First-principles data

Q: What does r²SCAN give for orthorhombic Li2MnCl4 (Cmmm)?
A: The incompressibility is 26 GPa.